Relaxed structures from a DFT study of the reaction Al-O + HCl → Al-Cl + H-O of one molecule with one Al-O bond in amorphous LaAlO3

They can include metastable forms, forms that only their symmetry keeps from distorting, and reference structures, such as a clean host or a free molecule. Many lattices were held, and may come from another functional. Learned potentials proposed many of the starting structures, and made any amorphous part.

A cell of the film after the reaction (21 Al, 1 Cl, 1 H, 21 La and 63 O atoms), relaxed in r2SCAN+rVV10:
107
Lattice="11.3335 0.2882 -0.0086 0.2871 11.6971 -0.0425 -0.0135 -0.0481 11.3917" pbc="T T T"
O 6.294 4.029 -0.01
O 0.727 9.932 -0.015
Al 6.637 5.779 0.054
Al 2.459 9.643 0.072
O 2.959 8.002 0.419
Al 10.646 9.257 0.433
Al 2.302 3.746 0.504
La 11.235 1.056 0.618
O 4.558 1.568 0.69
O 8.082 6.467 0.829
O 5.381 6.805 0.798
O 9.594 3.112 0.898
O 1.516 5.222 1.042
La 10.223 5.396 1.049
O 1.386 2.484 1.195
Al 5.472 2.988 1.163
O 3.165 10.806 1.151
O 3.895 3.937 1.445
Al 4.043 7.521 1.713
H 3.972 4.844 1.83
O 9.334 0.468 2.114
La 5.67 11.152 2.052
O 10.466 9.447 2.243
O 6.507 2.147 2.315
O 7.612 9.845 2.303
O 4.877 8.822 2.56
La 7.063 7.652 2.742
Al 9.122 10.63 2.664
Al 1.772 5.673 2.788
O 3.401 6.369 2.85
Al 2.467 10.719 2.755
O 0.917 0.224 2.898
Cl 6.501 4.839 2.971
La 2.585 2.007 3.128
La 8.907 2.635 3.071
O 0.456 6.744 3.108
O 9.663 4.888 3.216
Al 0.303 8.425 3.415
O 1.867 9.232 3.434
O 3.794 11.316 3.75
O 2.084 4.295 3.868
Al 6.117 2.006 4.048
O 6.362 0.29 4.147
O 4.517 2.512 4.441
O 8.97 10.613 4.466
O 8.875 7.467 4.566
Al 9.611 5.775 4.705
O 5.806 7.266 4.75
La 4.38 5.061 4.877
La 4.066 8.926 4.907
O 7.35 2.714 5.021
O 11.026 9.108 5.08
O 9.928 1.897 5.185
La 0.408 11.514 5.153
O 1.773 1.512 5.297
Al 9.261 9.051 5.286
Al 7.378 11.014 5.372
O 11.104 5.668 5.608
O 8.532 5.099 5.944
O 5.719 10.364 5.85
La 1.278 3.618 6.109
O 3.069 7.053 6.127
La 3.808 0.622 6.215
Al 8.465 2.037 6.171
O 7.898 9.423 6.389
O 2.515 10.564 6.472
La 7.272 6.861 6.578
O 7.529 0.557 6.69
O 3.368 3.958 6.657
La 0.702 7.218 6.705
O 5.341 5.626 7.057
O 11.097 11.841 7.406
Al 4.188 6.908 7.469
Al 6.324 9.761 7.498
O 5.192 8.363 7.587
O 9.502 7.152 7.713
O 9.03 2.527 7.787
La 10.015 4.837 7.836
O 0.87 5.388 8.145
O 0.441 2.486 8.185
O 5.706 11.348 8.175
Al 6.762 0.817 8.292
Al 10.448 1.585 8.333
O 3.311 1.749 8.352
O 6.233 2.435 8.647
La 4.568 3.981 8.622
La 1.428 10.414 8.573
O 0.961 8.208 8.739
O 7.235 9.268 9.043
O 3.687 6.521 9.093
Al 1.835 2.197 9.225
O 7.555 0.383 9.792
O 6.685 6.409 9.812
La 8.851 7.484 9.873
O 3.32 9.863 9.949
O 10.15 1.427 10.024
O 9.415 4.979 10.048
O 1.637 0.702 10.127
La 1.54 6.432 10.102
La 5.142 8.238 10.14
La 4.095 0.295 10.225
O 2.44 3.623 10.165
La 8.281 2.762 10.356
Al 7.669 10.453 10.35
O 9.13 9.724 11.047
O 6.087 10.36 11.185
O 10.821 7.535 11.323

A cell of the film after the reaction (21 Al, 1 Cl, 1 H, 21 La and 63 O atoms), relaxed in r2SCAN+rVV10:
107
Lattice="11.3335 0.2882 -0.0086 0.2871 11.6971 -0.0425 -0.0135 -0.0481 11.3917" pbc="T T T"
O 6.208 4 0.017
O 10.826 7.554 -0.024
O 0.734 9.901 0.034
Al 6.577 5.728 0.075
Al 2.475 9.647 0.077
O 3.032 8.007 0.419
Al 2.268 3.817 0.526
Al 10.649 9.229 0.47
La 11.186 1.091 0.645
Cl 7.531 0.885 0.72
O 9.599 3.076 0.914
O 8.053 6.286 0.889
O 5.414 6.766 0.877
O 4.614 1.426 0.95
O 1.512 5.334 1.028
O 1.183 2.615 1.158
Al 5.25 3.07 1.207
La 10.317 5.347 1.154
O 3.234 10.727 1.198
O 3.714 3.84 1.481
Al 4.071 7.486 1.76
La 5.67 11.019 2.075
O 10.451 9.402 2.279
O 7.665 9.755 2.368
O 4.985 8.745 2.612
O 9.637 0.438 2.694
O 6.181 3.151 2.691
O 0.998 0.23 2.782
Al 1.853 5.694 2.794
La 7.17 7.524 2.767
Al 9.141 10.583 2.78
Al 2.483 10.671 2.794
La 8.608 2.62 2.944
La 2.596 2.011 3
O 3.375 6.538 3.035
O 0.443 6.683 3.134
O 9.388 4.893 3.244
Al 0.295 8.376 3.451
O 1.853 9.193 3.459
O 3.827 11.203 3.802
O 6.629 0.65 3.873
O 2.099 4.29 3.868
Al 5.936 2.23 4.175
O 4.289 2.289 4.609
O 8.869 10.537 4.588
O 5.938 6.909 4.653
O 8.877 7.327 4.714
La 4.478 4.965 4.807
Al 9.643 5.652 4.781
La 11.033 0.361 4.904
La 4.125 8.845 4.892
O 9.652 2.254 5.091
O 10.967 9.06 5.091
O 1.6 1.438 5.238
Al 7.384 11.362 5.227
O 6.863 3.182 5.264
Al 9.213 8.968 5.395
O 11.158 5.642 5.637
O 5.934 10.422 5.695
La 1.349 3.567 6.045
Al 8.35 2.885 6.145
O 8.701 4.774 6.077
O 3.163 6.971 6.071
La 3.674 0.494 6.207
O 7.428 0.852 6.534
La 0.851 7.23 6.639
O 7.967 9.138 6.603
O 2.714 10.305 6.557
O 3.402 3.985 6.651
La 7.325 6.727 6.658
O 5.392 5.543 7.098
O 11.11 11.936 7.232
Al 4.253 6.853 7.432
O 5.278 8.31 7.43
Al 6.447 9.705 7.429
O 8.979 2.68 7.838
O 9.476 6.995 7.833
La 10.261 4.86 7.977
O 1.042 5.454 8.147
Al 6.777 0.808 8.153
Al 10.366 1.606 8.227
O 5.783 11.269 8.153
O 0.402 2.472 8.256
O 3.249 1.7 8.365
La 1.412 10.452 8.491
La 4.524 3.928 8.624
O 0.933 8.259 8.683
O 6.194 2.267 8.92
O 3.714 6.557 9.06
O 7.184 9.124 9.122
Al 1.805 2.181 9.283
O 8.172 11.722 9.287
H 8.836 0.42 9.602
O 6.678 6.313 9.831
O 9.959 1.212 9.896
O 3.305 9.9 9.94
La 8.83 7.414 9.955
La 1.569 6.529 10.124
La 5.128 8.225 10.107
O 1.596 0.717 10.227
O 2.43 3.619 10.171
O 9.545 4.971 10.164
La 4.126 0.313 10.287
La 8.238 2.964 10.334
Al 7.659 10.364 10.346
O 9.128 9.689 11.083
O 6.044 10.352 11.121

A cell of the film after the reaction (21 Al, 1 Cl, 1 H, 21 La and 63 O atoms), relaxed in r2SCAN+rVV10:
107
Lattice="11.4109 -0.0648 0.4733 -0.0711 11.2932 -0.0575 0.4808 -0.0543 11.5943" pbc="T T T"
La 1.248 8.77 0.48
La 5.286 10.93 0.568
O 6.415 8.924 0.859
O 9.489 2.723 1.003
Al 1.007 2.59 1.077
O 4.716 2.322 1.214
La 8.559 9.375 1.254
La 8.203 4.67 1.41
Al 9.769 1.099 1.613
H 3.292 1.785 1.642
Al 0.425 5.742 1.554
O 1.102 4.162 1.805
O 2.325 1.734 1.97
O 1.552 7.013 2.087
O 0.269 10.202 2.177
Cl 3.059 10.33 2.204
La 3.428 4.676 2.26
O 11.328 1.471 2.514
O 4.806 6.609 2.472
O 8.812 0.111 2.728
Al 1.255 0.376 2.727
Al 5.629 2.371 2.71
O 7.04 3.348 2.866
O 10.377 5.345 2.934
O 9.886 8.135 2.944
O 5.507 0.736 3.294
O 7.758 6.252 3.311
Al 9.411 6.605 3.613
Al 2.071 7.396 3.745
Al 5.014 7.833 3.737
O 4.592 3.366 3.788
O 6.161 9.228 3.766
Al 10.954 9.159 3.922
O 2.441 5.785 4.234
O 3.416 8.405 4.169
O 1.512 0.363 4.449
O 0.733 8.342 4.406
Al 5.952 10.858 4.388
Al 9.03 0.072 4.468
La 10.906 3.38 4.652
La 6.32 4.821 4.718
O 1.75 3.246 5.013
O 9.823 9.939 4.991
O 9.822 1.452 5.139
La 3.547 1.777 5.187
O 5.582 7.087 5.225
O 7.438 11.195 5.248
O 9.61 6.767 5.351
O 8.642 4.096 5.452
La 7.683 8.401 5.503
Al 2.263 4.829 5.66
O 4.836 10.887 5.78
La 2.565 9.787 5.948
O 0.803 5.355 6.422
Al 8.846 5.54 6.372
O 5.768 2.973 6.465
O 3.699 4.79 6.667
O 7.328 6.205 6.821
La 11.499 0.71 6.917
O 2.487 0.813 6.978
La 8.032 2.142 6.988
La 11.188 7.551 7.092
O 2.357 7.823 7.053
O 0.357 9.843 7.084
O 10.631 2.902 7.167
O 6.659 9.186 7.386
Al 5.547 10.576 7.393
La 4.942 6.988 7.619
Al 4.785 3.807 7.658
O 9.81 5.467 7.805
Al 11.172 4.364 7.931
O 9.178 8.305 8.243
O 4.236 9.696 8.195
O 6.435 0.569 8.277
O 9.173 0.638 8.652
O 5.6 4.949 8.703
Al 2.028 7.915 8.763
Al 7.597 8.727 8.845
O 3.857 2.99 8.919
O 0.418 7.247 8.965
O 8.065 3.2 9.12
O 11.726 0.779 9.334
La 2.537 1.106 9.292
La 7.954 5.534 9.343
Al 7.662 0.332 9.534
O 11.684 4.055 9.541
O 3.296 6.938 9.454
O 6.548 7.491 9.501
La 10.554 10.026 9.636
O 2.026 9.461 9.722
Al 3.809 9.727 9.898
La 2.407 4.774 9.971
O 7.864 9.977 10.024
La 10.226 2.304 10.225
O 4.261 0.05 10.528
La 5.795 3.06 10.633
Al 10.977 6.822 10.939
O 7.181 1.13 11.013
O 1.644 2.551 10.98
O 9.497 5.98 11.129
O 4.141 8.847 11.361
O 6.938 4.89 11.492
O 0.842 6.203 11.489
O 4.048 4.906 11.598
O 10.86 8.483 11.575
La 5.53 6.988 11.651
O 10.244 0.009 11.784

A cell of the film after the reaction (21 Al, 1 Cl, 1 H, 21 La and 63 O atoms), relaxed in r2SCAN+rVV10:
107
Lattice="11.3085 -0.0974 0.2055 -0.0969 11.4172 0.0077 0.2044 0.0072 11.6078" pbc="T T T"
O 11.049 3.237 0.449
Al 9.427 4.212 0.511
La 3.536 6.064 0.528
O 8.193 5.697 0.629
O 0.979 5.973 0.557
Al 1.229 10.367 0.711
O 2.47 3.857 0.789
O 0.806 0.664 1.017
O 6.258 10.133 0.98
O 5.345 3.928 1.102
O 3.751 1.375 1.197
O 8.29 2.978 1.178
Al 0.63 4.433 1.365
Al 3.908 3.073 1.469
O 5.287 7.01 1.68
O 0.119 9.25 1.702
La 10.125 7.201 1.766
O 8.75 11.288 1.889
O 10.206 4.864 2.092
Al 7.637 9.955 2.083
O 8.077 8.241 2.166
La 6.963 4.991 2.431
O 2.199 10.438 2.478
La 4.59 10.696 2.511
La 1.591 1.442 2.88
La 8.115 1.615 3.149
O 1.043 4.07 3.057
O 3.667 3.209 3.235
O 3.267 5.964 3.175
Al 0.759 9.766 3.232
O 5.908 1.439 3.425
Al 4.662 7.033 3.358
Al 2.579 4.507 3.8
O 4.033 8.616 3.815
O 6.937 10.183 3.754
O 0.072 11.173 3.967
O 8.15 3.903 4.194
O 6.046 6.364 4.226
O 9.898 6.898 4.164
O 3.517 0.791 4.346
Al 4.634 2.184 4.327
O 0.993 8.415 4.39
La 7.744 7.987 4.645
La 10.311 4.53 4.846
Al 2.691 8.49 4.965
O 0.253 2.21 5.067
O 9.023 0.94 5.218
Al 10.704 0.563 5.408
O 2.243 4.09 5.457
Al 10.832 7.669 5.455
O 5.021 2.962 5.798
Al 3.291 0.134 5.932
O 9.746 8.939 6.015
O 2.601 9.938 5.961
O 3.273 7.315 6.127
La 6.996 11.265 6.112
Al 1.431 2.727 6.274
La 7.032 4.135 6.339
O 11.257 6.315 6.479
O 8.154 6.382 6.512
O 2.412 1.363 6.834
H 4.982 6.44 6.8
O 6.632 8.753 6.777
O 4.711 11.343 6.828
O 10.886 -0.018 7.047
O 9.288 3.935 7.012
La 1.989 5.659 7.241
O 7.084 1.771 7.349
O 5.608 6.263 7.541
La 4.362 9 7.49
Al 9.801 9.947 7.454
O 0.734 3.57 7.621
Al 7.178 7.296 7.607
O 8.333 10.748 7.981
La 4.693 2.091 8.105
La 9.383 1.876 8.169
La 9.797 5.734 8.619
O 6.241 3.938 8.686
O 3.577 4.217 8.683
O 10.724 9.223 8.72
La 1.168 11.244 8.663
Al 5.042 5.195 9.015
O 2.928 9.844 8.975
Cl 3.447 6.957 9.197
O 7.896 7.184 9.166
O 0.815 5.854 9.354
O 11.21 1.43 9.662
O 2.805 1.471 9.85
La 1.374 3.353 9.906
La 6.997 10.84 10.14
O 5.247 9.019 10.165
O 8.334 1.348 10.269
O 9.35 4.131 10.281
O 5.421 1.193 10.381
Al 10.382 9.151 10.435
Al 3.512 9.236 10.506
O 5.549 5.738 10.608
Al 1.035 6.979 10.717
La 7.027 3.259 10.814
O 0.344 10.348 10.819
O 10.718 7.532 10.982
O 8.799 9.628 10.981
Al 3.835 0.834 11.115
O 2.343 8.124 11.287
La 7.058 7.591 11.382
O 3.183 10.609 11.576
La 10.251 0.868 11.72

A cell of the film with the gas or its products, at a minimum along the reaction's path (21 Al, 1 Cl, 1 H, 21 La and 63 O atoms), relaxed in r2SCAN+rVV10:
107
Lattice="11.3085 -0.0974 0.2055 -0.0969 11.4172 0.0077 0.2044 0.0072 11.6078" pbc="T T T"
O 7.91 5.514 0.239
Al 9.277 4.231 0.305
O 10.913 3.323 0.405
Cl 2.471 3.381 0.52
O 0.966 5.954 0.599
La 3.587 6.006 0.575
Al 1.198 10.593 0.621
O 5.245 4.052 0.727
O 0.798 0.832 1.005
O 6.232 10.091 1.027
O 8.258 2.933 1.077
O 4.026 1.165 1.173
Al 0.238 4.562 1.386
H 3.36 0.554 1.609
O 0.343 9.357 1.631
O 5.354 6.936 1.748
Al 4.514 2.893 1.761
O 9.892 5.046 1.899
La 10.277 7.382 1.862
O 8.172 8.164 2.013
Al 7.708 9.883 2.003
O 8.721 11.309 1.96
La 7.063 4.937 2.355
O 2.341 10.691 2.39
O 5.859 2.822 2.908
La 4.837 10.502 2.89
La 1.498 1.604 2.969
O 0.907 4.19 2.963
La 7.976 1.642 3.22
O 3.473 3.167 3.186
O 3.258 5.945 3.183
Al 0.927 9.915 3.172
Al 4.717 6.899 3.412
Al 2.485 4.522 3.746
O 7.002 9.89 3.698
O 4.07 8.481 3.873
O 0.086 11.212 3.933
O 8.244 3.916 4.226
O 9.917 6.9 4.203
O 6.005 0.81 4.286
O 3.494 0.937 4.296
Al 4.816 2.201 4.312
O 6.096 6.219 4.268
O 0.977 8.479 4.26
La 7.75 7.925 4.721
Al 2.635 8.509 4.912
O 0.16 2.22 5.034
La 10.309 4.542 5.038
O 8.969 0.9 5.238
Al 10.652 0.53 5.393
O 2.064 4.176 5.395
Al 10.863 7.734 5.445
O 2.647 10.048 5.723
O 4.918 3.089 5.802
Al 3.3 0.248 5.882
O 9.752 8.969 6.02
Al 1.356 2.767 6.219
O 2.998 7.401 6.152
La 6.916 11.294 6.204
La 6.91 4.312 6.258
O 11.223 6.404 6.531
O 7.994 6.436 6.657
O 2.344 1.433 6.784
O 6.651 8.864 6.758
O 4.693 0 6.948
O 10.895 -0.029 7.029
O 9.184 4.035 7.011
La 2.035 5.736 7.276
La 4.325 8.94 7.407
O 6.99 1.858 7.477
O 0.595 3.624 7.513
Al 9.778 9.964 7.475
Al 6.996 7.404 7.724
O 5.36 6.697 7.794
La 4.637 2.242 8.047
La 9.318 1.925 8.142
O 8.364 10.813 8.06
La 9.708 5.873 8.558
La 1.169 11.226 8.619
O 6.155 4.173 8.652
O 10.678 9.215 8.741
O 3.475 4.564 8.796
O 2.614 9.43 8.803
Al 5.004 5.458 8.986
O 7.922 7.399 9.199
O 0.804 5.882 9.319
O 11.136 1.398 9.621
O 2.78 1.485 9.712
La 1.119 3.373 9.747
O 5.126 9.189 9.891
O 9.422 4.052 10.072
La 6.98 10.831 10.095
O 5.413 1.247 10.302
O 8.296 1.345 10.257
Al 3.423 9.182 10.329
O 5.286 6.202 10.53
Al 10.364 9.193 10.457
La 7.005 3.268 10.655
Al 1.044 6.919 10.701
O 0.298 10.437 10.801
Al 3.842 0.828 10.937
O 2.588 7.769 10.958
O 10.785 7.6 11.061
O 8.82 9.728 11.078
O 3.028 10.628 11.323
La 7.041 7.6 11.384
La 10.131 0.903 11.728

A cell of the film after the reaction (21 Al, 1 Cl, 1 H, 21 La and 63 O atoms), relaxed in r2SCAN+rVV10:
107
Lattice="11.3085 -0.0974 0.2055 -0.0969 11.4172 0.0077 0.2044 0.0072 11.6078" pbc="T T T"
Al 9.293 4.249 0.318
O 8.101 5.709 0.335
O 10.915 3.298 0.391
Cl 2.623 3.164 0.485
O 1.014 5.841 0.513
La 3.589 5.951 0.562
Al 1.206 10.519 0.673
O 5.344 4.134 0.778
H 5.335 0.632 0.998
O 0.782 0.766 1.004
O 4.507 1.2 1.133
O 8.207 3.01 1.066
O 6.16 10.525 1.116
Al 0.26 4.519 1.382
O 0.212 9.276 1.611
O 5.268 7.057 1.708
La 10.054 7.348 1.733
Al 4.665 2.925 1.79
O 9.948 4.994 1.97
O 8.017 8.291 1.975
O 8.728 11.339 2.018
Al 7.587 10.015 2.083
La 7.1 5.011 2.38
O 2.218 10.529 2.461
La 1.561 1.475 2.941
O 0.98 4.091 2.906
O 5.926 2.979 3.027
La 4.637 10.526 2.959
O 3.287 5.868 3.148
La 7.978 1.703 3.217
O 3.522 3.085 3.167
Al 0.762 9.816 3.172
Al 4.672 6.924 3.383
Al 2.524 4.443 3.719
O 6.892 9.907 3.761
O 3.989 8.455 3.927
O -0.011 11.168 3.905
O 9.844 6.918 4.147
O 6 0.855 4.248
O 8.273 3.957 4.225
O 6.07 6.264 4.223
O 3.506 0.895 4.329
Al 4.816 2.22 4.332
O 0.913 8.447 4.31
La 7.695 7.948 4.731
O 0.19 2.193 4.998
La 10.336 4.529 4.979
Al 2.559 8.522 4.963
O 8.955 0.956 5.249
Al 10.632 0.539 5.367
O 2.074 4.143 5.371
Al 10.791 7.694 5.425
O 4.888 3.087 5.833
O 2.599 10.049 5.794
Al 3.294 0.233 5.922
O 9.708 8.941 6.024
Al 1.359 2.74 6.202
O 2.93 7.423 6.215
La 6.906 11.295 6.16
La 6.932 4.266 6.254
O 11.184 6.354 6.487
O 7.952 6.415 6.653
O 2.355 1.43 6.804
O 6.629 8.868 6.795
O 4.71 -0.02 6.945
O 10.897 -0.028 7
O 9.206 4.024 6.989
La 2.027 5.688 7.255
La 4.304 8.925 7.432
Al 9.787 9.965 7.45
O 7.004 1.859 7.462
O 0.607 3.582 7.514
Al 6.974 7.388 7.728
O 5.33 6.696 7.81
O 8.377 10.828 8.016
La 9.34 1.917 8.115
La 4.628 2.225 8.054
La 9.699 5.862 8.535
O 6.156 4.159 8.642
La 1.176 11.221 8.615
O 10.694 9.223 8.715
O 3.467 4.546 8.822
O 2.692 9.506 8.88
Al 5.001 5.435 8.983
O 7.915 7.387 9.192
O 0.808 5.869 9.28
O 11.14 1.391 9.628
O 2.782 1.442 9.714
La 1.143 3.355 9.759
O 5.181 9.146 10.011
La 7.008 10.84 9.999
O 9.354 4.079 10.091
O 5.412 1.202 10.217
O 8.31 1.34 10.255
Al 3.467 9.197 10.409
Al 10.392 9.184 10.432
O 5.318 6.149 10.532
La 7.015 3.237 10.636
Al 1.07 6.892 10.678
O 0.344 10.398 10.798
Al 3.857 0.844 10.972
O 10.815 7.582 11.01
O 2.602 7.761 10.966
O 8.842 9.752 11.03
La 6.996 7.621 11.35
O 3.082 10.635 11.429
La 10.146 0.828 11.728

A cell of the film after the gas was taken out (21 Al, 21 La and 63 O atoms), relaxed in r2SCAN+rVV10:
105
Lattice="11.3085 -0.0974 0.2055 -0.0969 11.4172 0.0077 0.2044 0.0072 11.6078" pbc="T T T"
Al 9.249 4.254 0.324
O 1.133 5.549 0.309
O 10.869 3.192 0.42
O 8.089 5.744 0.405
O 4.9 3.905 0.511
La 3.604 5.88 0.581
Al 1.26 10.5 0.68
O 0.87 0.78 0.952
O 6.198 10.053 1.011
O 8.116 3.082 1.089
O 3.922 1.284 1.226
Al 0.236 4.45 1.344
O 0.18 9.314 1.617
Al 4.574 2.808 1.766
O 5.349 6.867 1.76
La 10.067 7.356 1.76
O 9.984 5.006 1.934
O 8.611 11.338 1.974
O 8.07 8.215 2.139
Al 7.588 9.924 2.116
La 7.093 5.041 2.427
O 2.218 10.489 2.466
La 4.651 10.597 2.737
O 1.047 4.037 2.804
La 1.655 1.459 2.902
O 5.903 2.97 2.899
La 8.006 1.725 3.222
O 3.508 3.161 3.151
O 3.233 5.943 3.178
Al 0.745 9.829 3.183
Al 4.674 6.935 3.416
Al 2.508 4.486 3.717
O 4.014 8.525 3.815
O 6.862 9.924 3.772
O -0.008 11.206 3.887
O 9.871 6.889 4.173
O 3.57 0.924 4.319
O 6.078 0.935 4.259
Al 4.854 2.261 4.323
O 8.246 4.001 4.255
O 6.052 6.28 4.305
O 0.927 8.461 4.309
La 7.707 7.958 4.765
Al 2.609 8.555 4.896
O 0.228 2.211 5.028
La 10.338 4.519 5.039
O 8.985 0.981 5.271
Al 10.667 0.563 5.382
O 2.04 4.174 5.361
Al 10.822 7.684 5.437
O 4.914 3.112 5.838
O 2.633 10.063 5.772
Al 3.346 0.241 5.902
O 9.74 8.936 6.035
O 2.995 7.419 6.122
Al 1.402 2.745 6.227
La 6.926 11.307 6.169
La 6.931 4.302 6.322
O 11.214 6.343 6.499
O 7.979 6.427 6.709
O 2.416 1.434 6.816
O 6.647 8.875 6.821
O 4.736 -0.013 6.963
O 10.938 -0.031 7.011
O 9.234 4.014 7.016
La 2.075 5.709 7.243
La 4.319 8.92 7.411
O 7.002 1.851 7.546
Al 9.823 9.962 7.463
O 0.706 3.562 7.585
O 5.356 6.676 7.836
Al 6.99 7.406 7.778
O 8.41 10.825 8.029
La 4.656 2.194 8.107
La 9.368 1.897 8.161
La 9.711 5.876 8.572
La 1.22 11.23 8.636
O 6.138 4.143 8.699
O 10.737 9.212 8.724
O 3.458 4.591 8.909
O 2.664 9.445 8.859
Al 5.014 5.447 9.045
O 0.795 5.875 9.204
O 7.933 7.423 9.24
O 11.188 1.386 9.648
La 1.216 3.365 9.835
O 2.827 1.539 9.899
O 5.174 9.115 9.915
O 9.329 4.094 10.118
La 7.033 10.767 10.052
O 5.447 1.108 10.319
O 8.351 1.284 10.294
Al 3.473 9.135 10.375
Al 10.465 9.132 10.444
O 5.338 6.193 10.579
Al 1.12 6.811 10.633
La 6.978 3.119 10.658
O 0.405 10.368 10.796
O 10.892 7.53 11.043
O 2.624 7.693 10.97
Al 3.886 0.802 11.118
O 8.936 9.704 11.076
La 6.983 7.655 11.414
O 3.118 10.54 11.429
La 10.2 0.735 11.731

A cell of the film after the reaction (21 Al, 1 Cl, 1 H, 21 La and 63 O atoms), relaxed in r2SCAN+rVV10:
107
Lattice="11.4109 -0.0648 0.4733 -0.0711 11.2932 -0.0575 0.4808 -0.0543 11.5943" pbc="T T T"
O 3.218 9.032 0.095
O 10.27 10.867 0.435
La 0.714 8.804 0.471
O 9.483 2.435 0.785
O 6.024 9.3 0.913
La 4.649 11.241 0.904
Al 1.432 2.452 1.101
La 8.265 9.371 1.216
O 4.937 2.637 1.326
La 8.351 4.563 1.407
Al 0.6 5.634 1.531
Al 10.001 0.942 1.567
O 2.533 1.234 1.818
O 1.347 4.068 1.858
O 1.552 7.055 1.994
La 3.655 4.748 2.28
O 4.953 6.742 2.425
O 0.64 10.167 2.358
O 11.466 1.544 2.505
O 8.93 0.098 2.718
Al 1.302 0.46 2.789
Al 5.744 2.455 2.855
O 10.522 5.324 2.915
O 10.132 8.196 2.871
O 7.218 3.349 2.964
O 7.936 6.336 3.077
O 5.415 0.826 3.468
Al 9.565 6.67 3.518
Al 2.178 7.562 3.566
Al 5.107 8.018 3.648
O 3.479 8.73 3.8
O 6.308 9.377 3.776
O 4.708 3.46 3.9
Al 11.072 9.197 3.976
O 2.651 6.002 4.132
O 0.848 8.359 4.448
Al 9.106 0.136 4.457
O 1.663 0.438 4.48
Al 6.016 10.947 4.519
La 11.032 3.425 4.614
La 6.414 4.99 4.681
O 1.917 3.378 4.961
O 9.92 10.002 5
O 9.965 1.486 5.124
O 5.615 7.226 5.141
La 3.591 1.843 5.281
O 9.616 6.814 5.292
O 7.602 0.059 5.366
O 8.805 4.125 5.443
Al 2.388 5.021 5.514
La 7.751 8.468 5.591
La 2.62 9.795 5.93
O 4.917 10.884 5.93
O 0.781 5.41 6.114
O 6.004 3.311 6.372
O 3.891 5.067 6.444
Al 8.921 5.57 6.364
O 7.352 6.13 6.831
O 2.421 0.701 6.948
La 11.51 0.677 6.928
La 8.112 2.286 7.03
O 2.386 7.792 7.036
La 11.188 7.622 7.051
O 0.407 9.839 7.084
O 10.632 2.923 7.258
O 6.385 8.894 7.252
Al 4.789 3.922 7.491
La 4.92 7.055 7.588
Al 5.452 10.395 7.591
H 2.303 3.541 7.847
Al 11.307 4.45 7.791
O 9.898 5.535 7.808
O 9.021 8.521 8.043
O 3.198 3.191 8.061
O 4.028 9.682 8.337
Cl 5.355 1.55 8.389
Al 2.016 7.954 8.741
O 0.746 4.104 8.757
O 6.66 10.594 8.841
O 5.281 4.867 8.872
O 0.462 7.144 8.918
Al 7.517 8.982 8.903
O 9.05 0.789 8.96
O 8.025 3.382 9.12
La 2.484 1.131 9.257
O 11.682 0.838 9.362
La 7.961 5.694 9.353
O 3.367 7.182 9.551
O 6.581 7.641 9.606
O 1.785 9.449 9.747
La 10.639 9.995 9.725
Al 7.78 0.138 10.003
La 2.638 4.919 10.027
La 10.285 2.627 10.064
Al 3.558 9.678 10.073
O 8.384 9.819 10.42
O 3.957 0.031 10.634
La 5.996 3.223 10.799
O 9.84 5.209 10.796
Al 11.004 6.489 10.827
O 2.047 2.688 11.004
O 6.96 1 11.252
O 0.897 6.033 11.447
O 7.114 5.1 11.541
O 10.458 8.023 11.515
O 4.218 5.043 11.631
La 5.374 7.277 11.673

A cell of the film after the reaction (21 Al, 1 Cl, 1 H, 21 La and 63 O atoms), relaxed in r2SCAN+rVV10:
107
Lattice="11.4109 -0.0648 0.4733 -0.0711 11.2932 -0.0575 0.4808 -0.0543 11.5943" pbc="T T T"
La 0.523 8.875 0.42
O 10.074 10.784 0.419
O 9.598 2.488 0.851
O 5.87 9.145 1.109
Al 1.37 2.411 1.179
La 8.079 9.395 1.23
O 4.966 2.828 1.334
La 8.293 4.461 1.375
Al 9.935 0.913 1.537
Al 0.523 5.637 1.488
La 3.909 10.512 1.52
O 1.204 4.051 1.887
O 2.496 1.366 2.134
O 1.502 6.989 2.056
La 3.536 4.668 2.304
O 0.703 10.152 2.398
O 11.4 1.451 2.505
O 4.984 6.58 2.511
O 8.828 0.07 2.669
Al 5.711 2.418 2.832
O 10.417 5.356 2.837
O 10.122 8.216 2.779
Al 1.184 0.49 2.92
O 7.227 3.252 3.018
O 7.851 6.372 3.054
O 5.306 0.789 3.453
Al 9.491 6.709 3.456
O 3.495 8.795 3.52
Al 2.198 7.547 3.567
Al 5.111 7.966 3.622
O 6.28 9.366 3.815
O 4.732 3.482 3.906
Al 11.069 9.154 3.96
O 2.834 6.108 4.301
Al 9.07 0.093 4.402
La 10.999 3.45 4.54
O 0.88 8.372 4.453
Al 5.955 10.952 4.517
O 1.549 0.391 4.604
La 6.408 5.017 4.585
O 1.936 3.471 4.777
O 9.836 9.925 4.923
O 9.949 1.444 5.032
O 9.593 6.915 5.23
O 5.528 7.323 5.226
O 7.562 0.036 5.31
La 3.556 1.946 5.283
O 8.736 4.233 5.296
Al 2.392 5.013 5.567
La 7.708 8.55 5.687
O 4.826 10.894 5.922
La 2.497 9.903 5.99
O 0.812 5.474 6.121
Al 8.917 5.624 6.286
O 5.874 3.096 6.392
La 8.115 2.279 6.748
O 7.366 6.272 6.728
O 3.651 4.741 6.789
La 11.428 0.796 7.027
O 2.424 0.864 7.038
O 10.715 3.035 6.964
La 11.2 7.602 7.023
O 2.459 7.868 7.039
O 0.348 9.874 7.075
La 4.949 7.009 7.619
O 6.485 9.336 7.589
Al 5.319 10.635 7.611
Al 4.924 3.826 7.66
O 9.915 5.557 7.706
Al 11.337 4.462 7.769
O 9.043 8.41 8.097
O 6.346 0.758 8.283
O 9.127 0.678 8.436
H 5.667 1.464 8.504
O 3.967 10.119 8.607
O 8.123 3.465 8.675
O 0.691 3.93 8.73
O 5.576 5.05 8.732
Al 2 7.696 8.716
O 4.316 2.665 8.845
O 0.474 6.834 8.805
Al 7.567 8.868 8.941
La 7.991 5.641 9.267
La 2.468 1.127 9.417
O 3.4 6.938 9.416
O 11.63 0.817 9.474
Al 7.767 0.505 9.593
O 6.589 7.6 9.61
O 1.656 9.116 9.678
La 10.539 10.02 9.658
La 2.551 4.739 9.935
La 10.098 2.602 10.075
O 8.018 10.125 10.085
Al 3.288 9.677 10.222
O 7.894 1.774 10.755
La 5.923 3.206 10.787
O 9.831 5.1 10.775
Al 10.96 6.421 10.765
Cl 5.473 0.227 10.877
O 2.055 2.684 11.104
O 10.311 7.992 11.322
O 2.587 10.939 11.259
O 0.866 6.065 11.409
O 7.106 5.122 11.476
O 4.14 4.991 11.61
La 5.399 7.032 11.632
O 3.7 8.7 11.638
